Compound  Symmetry  System  Functional  Remark  Result
amorphous Ga2O3  -  H atom (of a hydroxyl; nearest O at 1.011 and 1.47 Å; its O has Ga at 1.99 Å (which has 5 O), Ga at 2.04 Å (5 O), Ga at 2.04 Å (5 O)) at interstitial H (charge -1; as a hydroxyl; nearest metals Ga at 2.4 Å, Ga at 2.5 Å, Ga at 2.6 Å, Ga at 2.6 Å and Ga at 2.9 Å)  LAK on r2SCAN geometries  such values missed their lab check, which had only other elements; a learned potential made the glass; metals trap two of the electrons; includes a lasting rearrangement of the glass  quadrupole coupling C_Q of ²H 0.158 MHz; field-gradient asymmetry η 0.10
bilayer of GaSe-type GaInS2 (S-Ga-In-S from the bottom) on SnS2 in AbC BaaB stacking  -  site letters run upward, cations lowercase and anions uppercase, layers constrained to equal in-plane lattice constants  rev-vdW-DF2 with spin-orbit coupling  not checked against measurements  valence band maximum relative to the vacuum above (at 0.28 of the way from Γ to K) -6.679 eV; share of the valence band maximum on layer 1 from the bottom 11 %; share of the valence band maximum on layer 2 from the bottom 89 %; conduction band minimum relative to the vacuum above (at M) -5.872 eV; share of the conduction band minimum on layer 1 from the bottom 99 %; share of the conduction band minimum on layer 2 from the bottom 1 %
SnF4(001)  -  reaction SnI2* + F* + HI(g) → SnI3* + HF(g) at a top Sn atom (originally bonded to 6 F), in-plane supercell area: 1.65 nm2  RPBE//r2SCAN+rVV10  not checked against measurements; a state may be metastable  reaction energy of the ligand's uptake -0.48 eV
VSi2 (vanadium disilicide)  P6222  C40 structure, uniaxial tension along [0001], all other stress components relaxed  r²SCAN  run without spin, though a magnetic state lies lower at the highest stress  strain energy (at 15% tensile strain) 254.8 meV/atom; strain energy (at 17.5% tensile strain) 323.8 meV/atom; strain energy (at 20% tensile strain) 394.0 meV/atom; strain energy (at 22.5% tensile strain) 463.8 meV/atom; strain energy (at 25% tensile strain) 531.7 meV/atom
gas-phase abstraction Ir(cod)Cp + OH → Ir(cyclo[CH2CH2CHCHCH2CHCHCH])Cp + H2O  -  cod: 1,5-cyclooctadiene  PBE0-D3(BJ)//ωB97X-D3(BJ)  the same calculation in ωB97M-V missed its lab check on activation energies  activation enthalpy at 298 K (from separated reactants, doublet path) -32.9 kJ/mol
Os (osmium)  P63/mmc  manganese substitutional (MnOs)  RPBE on r2SCAN geometries  not checked against measurements  solution energy (against bulk Mn) -0.11 eV
NH3 adsorbed on ethylbenzene-precovered Mo(321) (1.2 PhEt/nm²)  -  1.67 nm² cell, PhEt: ethylbenzene  RPBE//rev-vdW-DF2  the same calculation in rev-vdW-DF2 missed its lab check on clean surfaces; the clean surface's cell may differ in width  change in adsorption energy from the clean surface (positive if weaker) 0.18 eV
bare Ir(111)  -  gain peak (mostly the C-C stretch of CH3 bonded to C) in the infrared difference spectrum (after less before, reacting groups only, field normal to the surface, 20 cm-1 line width) of the step Pt(MeCp)Me3 → Pt(MeCp)Me2* + Me*, 1.0 nm² cell  r2SCAN+rVV10  such values missed their lab check in r2SCAN+rVV10; other bonds also changed, which the equation doesn't show; the product may have lower forms  harmonic wavenumber 1471 cm-1
MoSi2 (moly disilicide)  I4/mmm  freestanding NW (wire axis ∥ [110], D = 2 nm), Mo36Si70 per period, 106 atoms in total  r²SCAN  not checked against measurements; magnetic here, unlike the bulk, perhaps spuriously  excess energy over the bulk crystal (0 K, surplus atoms referred to Mo metal) 0.409 eV/atom; excess energy per nominal surface area (0 K, surplus atoms referred to Mo metal) 2.45 J/m²
2H-stacked WSe2 (P63/mmc) in which antimony substitutes for 1% of the selenium atoms (impurity density 3.2×10²⁰ cm⁻³)  -  neutral dopants periodically arranged in the layered bulk, cell fixed to the undoped r2SCAN+rVV10 one, spin-orbit interaction omitted  r2SCAN on r2SCAN+rVV10 geometries  the same calculation in HSE06 missed its lab check  calculated change in the band gap on doping (between the host-like band edges) -0.025 eV
bare Si0.5Ge0.5(100), with buckled dimers (p(2×2))  -  O atom (in C5MoO5; bonded to C; one of 5 alike) of reacted Mo(CO)6 (split into C5MoO5 (on Ge and Si) and CO (on Si)), coverage 0.82 per nm²  r2SCAN+rVV10  one random arrangement of the alloy; other products may be lower  bond length O-C 1.15 Å; height above the adsorbate-free surface's top heavy atom 1.9 Å
clean Ti(0001)  -  surface Ti atom (bonded to 10 Ti, and to Si of the adsorbate; 0.3 Å below the adsorbate-free surface's top heavy atom) beside the adsorbed product of the step SiH4 → SiH3* + H*, adsorbed at an areal density of 0.84/nm²  RPBE ΔSCF on r2SCAN+rVV10 geometries  its lab check passed, but had no case like this; the product may have lower forms  core-level Ti 2p3/2 binding energy (from the Fermi level, calibrated to one measured line) 453.38 eV; core-level Ti 2p3/2 binding-energy shift (relative to the substrate's own line) -0.35 eV